Computed values

CsAu3 (space group R-3m) was studied in r2SCAN, for the best-conducting or the mean polarisation, where its interband onset energy (interband ε₂ = 1, best-conducting or average polarisation) equals 1.55 eV.
Sr2AcCu3O6 (space group C2/m) was studied in r2SCAN+rVV10, for the best-conducting or the mean polarisation, where its interband onset energy (interband ε₂ = 1, best-conducting or average polarisation) equals 2.26 eV and its lowest plasmon energy ħω_p (highest-conductivity or averaged polarization) equals 1.94 eV.
Ca2N (space group R-3m) was studied in r2SCAN, for the best-conducting or the mean polarisation, where its interband onset energy (interband ε₂ = 1, best-conducting or average polarisation) equals 1.94 eV and its lowest plasmon energy ħω_p (highest-conductivity or averaged polarization) equals 1.47 eV.
TiNbS4 (space group P2/m) was studied in r2SCAN, for the best-conducting or the mean polarisation, where its interband onset energy (interband ε₂ = 1, best-conducting or average polarisation) equals 0.53 eV.
Within r2SCAN, for the best-conducting or the mean polarisation, KTa3S6 (space group P-62m) is found to have an interband onset energy (interband ε₂ = 1, best-conducting or average polarisation) of 2.42 eV and a lowest plasmon energy ħω_p (highest-conductivity or averaged polarization) of 1.11 eV.
Within r2SCAN, for the best-conducting or the mean polarisation, Li5HgBi (space group R3m) (wavelength: 555, thickness: 10) is found to have an interband onset energy (interband ε₂ = 1, best-conducting or average polarisation) of 0.65 eV.
Cs3LiO (space group P63/mcm) was studied in r2SCAN, for the best-conducting or the mean polarisation, where its interband onset energy (interband ε₂ = 1, best-conducting or average polarisation) equals 0.43 eV and its lowest plasmon energy ħω_p (highest-conductivity or averaged polarization) equals 1.83 eV.
Within r2SCAN, for the best-conducting or the mean polarisation, TaMoS4 (space group P3m1) is found to have an interband onset energy (interband ε₂ = 1, best-conducting or average polarisation) of 0.83 eV and a lowest plasmon energy ħω_p (highest-conductivity or averaged polarization) of 0.85 eV.
Within r2SCAN, for the best-conducting or the mean polarisation, Sr3Au2O4Cl2 (space group I4/mmm) is found to have an interband onset energy (interband ε₂ = 1, best-conducting or average polarisation) of 1.98 eV and a lowest plasmon energy ħω_p (highest-conductivity or averaged polarization) of 1.86 eV.
Within r2SCAN+rVV10, for the best-conducting or the mean polarisation, K8OF3 (space group R-3m) is found to have an interband onset energy (interband ε₂ = 1, best-conducting or average polarisation) of 9.54 eV and a lowest plasmon energy ħω_p (highest-conductivity or averaged polarization) of 2.11 eV.
Within r2SCAN, for the best-conducting or the mean polarisation, CsTh2Te6 (space group Immm) is found to have an interband onset energy (interband ε₂ = 1, best-conducting or average polarisation) of 1.13 eV and a lowest plasmon energy ħω_p (highest-conductivity or averaged polarization) of 11.96 eV.
Within r2SCAN+rVV10, for the best-conducting or the mean polarisation, RbHf2Se6 (space group Immm) is found to have an interband onset energy (interband ε₂ = 1, best-conducting or average polarisation) of 1.49 eV and a lowest plasmon energy ħω_p (highest-conductivity or averaged polarization) of 14.63 eV.